DFT results

At the rev-vdW-DF2 level, Cl* adlayer on Al/Cu-terminated θ-CuAl₂(101) (cell cross-section 1.41 nm^2) (remark: not checked against measurements; the surface itself rearranges) shows an adsorbate formation energy averaged over the layer, 7.1 nm⁻², with the chemical potential set by Cl₂(g) of -2.23 eV, an adsorbate formation energy averaged over the layer, 8.5 nm⁻², with the chemical potential set by Cl₂(g) of -2.16 eV and an adsorbate formation energy averaged over the layer, 9.9 nm⁻², with the chemical potential set by Cl₂(g) of -2.09 eV.
At the r2SCAN+rVV10//rev-vdW-DF2 level, an adlayer of atomic N on Al/Ru-terminated RuAl(110) (1.01 nm² cell) (remark: not checked against measurements; lies above a mixture of thinner and denser layers in rev-vdW-DF2; the slab's lower magnetic state isn't used) shows an adsorbate formation energy averaged over the layer, 8.9 nm⁻², with the chemical potential set by N₂(g) of -0.44 eV and an adsorbate formation energy averaged over the layer, 9.9 nm⁻², with the chemical potential set by N₂(g) of -0.25 eV.
According to r2SCAN+rVV10//rev-vdW-DF2, CH₃CH(CH₂)CH₃ adlayer on Al-terminated Ni₂Al₃(101̄1) (cell cross-section 1.21 nm^2) (remark: not checked against measurements; a forced packing, past saturation) has a mean formation energy per adsorbate at 5.8 per nm², against CH₄(g) and H₂(g) of 2.71 eV, a mean formation energy per adsorbate at 6.6 per nm², against CH₄(g) and H₂(g) of 3.29 eV and a mean formation energy per adsorbate at 8.3 per nm², against CH₄(g) and H₂(g) of 5.14 eV.
According to r2SCAN+rVV10//rev-vdW-DF2, an Al/Cu-terminated η2-CuAl(001) slab (axes b < c < a) with adsorbed C₂H₅ (cell cross-section 1.23 nm^2) (remark: not checked against measurements) has a mean formation energy per adsorbate at 0.8 per nm², against CH₄(g) and H₂(g) of 0.77 eV, a mean formation energy per adsorbate at 2.4 per nm², against CH₄(g) and H₂(g) of 0.84 eV, a mean formation energy per adsorbate at 3.2 per nm², against CH₄(g) and H₂(g) of 0.85 eV, a mean formation energy per adsorbate at 4.1 per nm², against CH₄(g) and H₂(g) of 0.86 eV, a mean formation energy per adsorbate at 4.9 per nm², against CH₄(g) and H₂(g) of 0.95 eV and a mean formation energy per adsorbate at 5.7 per nm², against CH₄(g) and H₂(g) of 1.04 eV.
According to optB88-vdW//rev-vdW-DF2, an adlayer of CH3O on Rh(100) (1.16 nm² cell) (remark: a forced packing, past saturation) has a mean formation energy per adsorbate at 11.2 per nm², referenced to CH₄(g), H₂O(g) and H₂(g) of 1.31 eV.
At the RPBE//rev-vdW-DF2 level, Ni-covered NiAl(100) surface with Al termination (atomic Ni adlayer) (cell cross-section 1.0 nm^2) (remark: not checked against measurements; lies above a mixture of thinner and denser layers in rev-vdW-DF2) shows an average formation energy per adsorbate at a coverage of 14.1 nm⁻², relative to bulk Ni of -0.28 eV and an average formation energy per adsorbate at a coverage of 16.1 nm⁻², relative to bulk Ni of -0.21 eV.
At the r2SCAN+rVV10//rev-vdW-DF2 level, CN adsorbed on Ir(100) (cell cross-section 1.19 nm^2) shows a mean formation energy per adsorbate at 0.8 per nm², referenced to CH₄(g), NH₃(g) and H₂(g) of 1.71 eV, a mean formation energy per adsorbate at 3.4 per nm², referenced to CH₄(g), NH₃(g) and H₂(g) of 1.73 eV, a mean formation energy per adsorbate at 5.0 per nm², referenced to CH₄(g), NH₃(g) and H₂(g) of 1.86 eV, a mean formation energy per adsorbate at 6.7 per nm², referenced to CH₄(g), NH₃(g) and H₂(g) of 2.03 eV, a mean formation energy per adsorbate at 7.6 per nm², referenced to CH₄(g), NH₃(g) and H₂(g) of 2.23 eV and a mean formation energy per adsorbate at 8.4 per nm², referenced to CH₄(g), NH₃(g) and H₂(g) of 2.38 eV.